DFT-r2SCAN gives ScHfPSe in R3m a mean ε2 over 800–2500 nm (interband only, no Drude term) of 36. DFT-r2SCAN gives Y2Ru2Ir3B4 in Fmmm a mean ε2 over 800–2500 nm (interband only, no Drude term) of 33. DFT-r2SCAN predicts that Ta2Ni9Ga in P4/mmm has a mean ε2 over 800–2500 nm (interband only, no Drude term) of 40. DFT-r2SCAN predicts that Nb3P2 in Pnma has a mean ε2 over 800–2500 nm (interband only, no Drude term) of 46. DFT-r2SCAN predicts that SmTiGe in I4/mmm has a mean ε2 over 800–2500 nm (interband only, no Drude term) of 20. DFT-r2SCAN predicts that Ag5ZnGa in P4/mmm has a mean ε2 over 800–2500 nm (interband only, no Drude term) of 26. DFT-r2SCAN gives Y2InSi2 in P4/mbm a mean ε2 over 800–2500 nm (interband only, no Drude term) of 27. DFT-r2SCAN gives Ba2Zn4InSn3 in P-4m2 a mean ε2 over 800–2500 nm (interband only, no Drude term) of 21. DFT-r2SCAN gives La3NiIr2Sn3 in P-62m a mean ε2 over 800–2500 nm (interband only, no Drude term) of 29. DFT-r2SCAN predicts that ZrIrCu2 in I4/mmm has a mean ε2 over 800–2500 nm (interband only, no Drude term) of 12. DFT-r2SCAN gives ScPd6Cu in P4/mmm a mean ε2 over 800–2500 nm (interband only, no Drude term) of 39. DFT-r2SCAN predicts that CaIrGe in P21/c has a mean ε2 over 800–2500 nm (interband only, no Drude term) of 30.